Calculated properties

SrHg4Ge3 (space group P4/mmm) by HSE12s+SOC → DOS near EF (about ±0.2 eV) 0.239 states/eV per atom